With r2SCAN, we obtain for La(TeO3)Cl (Pnma) a mean Bader effective charge Q<sub>B</sub> of La of 2.25 e, a mean Bader effective charge Q<sub>B</sub> of Te of 2.36 e, a mean Bader effective charge Q<sub>B</sub> of Cl of -0.78 e and a mean Bader effective charge Q<sub>B</sub> of O of -1.28 e. Calculations on Sr<sub>2</sub>Zn<sub>2</sub>SnSi (P-6m2, hexagonal) with r2SCAN yield a mean Bader effective charge Q<sub>B</sub> of Sr of 1.40 e, a mean Bader effective charge Q<sub>B</sub> of Zn of -0.23 e, a mean Bader effective charge Q<sub>B</sub> of Sn of -1.08 e and a mean Bader effective charge Q<sub>B</sub> of Si of -1.27 e. Calculations on SrCa2WO6 (R-3) with r2SCAN yield a mean Bader effective charge Q<sub>B</sub> of Sr of 1.61 e, a mean Bader effective charge Q<sub>B</sub> of Ca of 1.60 e, a mean Bader effective charge Q<sub>B</sub> of W of 3.16 e and a mean Bader effective charge Q<sub>B</sub> of O of -1.33 e. With r2SCAN+U, we obtain for Ag<sub>2</sub>CuHgF<sub>6</sub> (P2<sub>1</sub>/c, monoclinic) a mean Bader effective charge Q<sub>B</sub> of Ag of 0.80 e, a mean Bader effective charge Q<sub>B</sub> of Cu of 1.43 e, a mean Bader effective charge Q<sub>B</sub> of Hg of 1.29 e and a mean Bader effective charge Q<sub>B</sub> of F of -0.72 e. With r2SCAN+rVV10, we obtain for C2H6N2S (P-1) a mean Bader effective charge Q<sub>B</sub> of C of 0.64 e, a mean Bader effective charge Q<sub>B</sub> of H of 0.26 e, a mean Bader effective charge Q<sub>B</sub> of N of -1.31 e and a mean Bader effective charge Q<sub>B</sub> of S of -0.23 e. With r2SCAN, we obtain for La<sub>2</sub>Pt<sub>3</sub>AgAl<sub>4</sub> (P-4m2, tetragonal) a mean Bader effective charge Q<sub>B</sub> of La of 1.60 e, a mean Bader effective charge Q<sub>B</sub> of Pt of -2.91 e, a mean Bader effective charge Q<sub>B</sub> of Ag of -1.10 e and a mean Bader effective charge Q<sub>B</sub> of Al of 1.66 e. Calculations on Y<sub>2</sub>CuAuO<sub>4</sub> (P-6m2, hexagonal) with r2SCAN yield a mean Bader effective charge Q<sub>B</sub> of Y of 2.24 e, a mean Bader effective charge Q<sub>B</sub> of Cu of 0.54 e, a mean Bader effective charge Q<sub>B</sub> of Au of 0.36 e and a mean Bader effective charge Q<sub>B</sub> of O of -1.34 e. Calculations on NpSn<sub>2</sub>Cl<sub>8</sub> (C2/m, monoclinic) with r2SCAN+rVV10 yield a mean Bader effective charge Q<sub>B</sub> of Np of 2.31 e, a mean Bader effective charge Q<sub>B</sub> of Sn of 1.39 e and a mean Bader effective charge Q<sub>B</sub> of Cl of -0.64 e. With r2SCAN, we obtain for Zr<sub>3</sub>Ru<sub>2</sub>Zn (P4/mmm, tetragonal) a mean Bader effective charge Q<sub>B</sub> of Zr of 1.44 e, a mean Bader effective charge Q<sub>B</sub> of Ru of -1.63 e and a mean Bader effective charge Q<sub>B</sub> of Zn of -1.06 e. With r2SCAN+U, we obtain for Ruddlesden–Popper Sr<sub>2</sub>FeO<sub>3</sub>F a mean Bader effective charge Q<sub>B</sub> of Sr of 1.62 e, a mean Bader effective charge Q<sub>B</sub> of Fe of 1.81 e, a mean Bader effective charge Q<sub>B</sub> of O of -1.39 e and a mean Bader effective charge Q<sub>B</sub> of F of -0.88 e. With r2SCAN, we obtain for BaSc(AsO<sub>4</sub>)<sub>2</sub> (C2/m, monoclinic) a mean Bader effective charge Q<sub>B</sub> of Ba of 1.71 e, a mean Bader effective charge Q<sub>B</sub> of Sc of 2.19 e, a mean Bader effective charge Q<sub>B</sub> of As of 2.83 e and a mean Bader effective charge Q<sub>B</sub> of O of -1.20 e. With r2SCAN, we obtain for SrCa<sub>6</sub>Sn<sub>3</sub>N<sub>2</sub> (Cmmm, orthorhombic) a mean Bader effective charge Q<sub>B</sub> of Sr of 1.30 e, a mean Bader effective charge Q<sub>B</sub> of Ca of 1.35 e, a mean Bader effective charge Q<sub>B</sub> of Sn of -1.78 e and a mean Bader effective charge Q<sub>B</sub> of N of -2.05 e. With r2SCAN+U, we obtain for Li4Ni3Cr3Te2O16 (Cm) a mean Bader effective charge Q<sub>B</sub> of Li of 0.90 e, a mean Bader effective charge Q<sub>B</sub> of Ni of 1.35 e, a mean Bader effective charge Q<sub>B</sub> of Cr of 1.90 e, a mean Bader effective charge Q<sub>B</sub> of Te of 3.36 e and a mean Bader effective charge Q<sub>B</sub> of O of -1.25 e. With r2SCAN, we obtain for Gd<sub>2</sub>OSe<sub>2</sub> (Pnma, orthorhombic) a mean Bader effective charge Q<sub>B</sub> of Gd of 1.98 e, a mean Bader effective charge Q<sub>B</sub> of O of -1.37 e and a mean Bader effective charge Q<sub>B</sub> of Se of -1.29 e. Calculations on Ca2RhGa12 (P4/mmm) with r2SCAN yield a mean Bader effective charge Q<sub>B</sub> of Ca of 1.38 e, a mean Bader effective charge Q<sub>B</sub> of Rh of -1.06 e and a mean Bader effective charge Q<sub>B</sub> of Ga of -0.14 e. Calculations on Ba<sub>2</sub>Ag<sub>3</sub>AuZn<sub>4</sub> (P-4m2, tetragonal) with r2SCAN yield a mean Bader effective charge Q<sub>B</sub> of Ba of 1.28 e, a mean Bader effective charge Q<sub>B</sub> of Ag of -0.60 e, a mean Bader effective charge Q<sub>B</sub> of Au of -0.92 e and a mean Bader effective charge Q<sub>B</sub> of Zn of 0.04 e.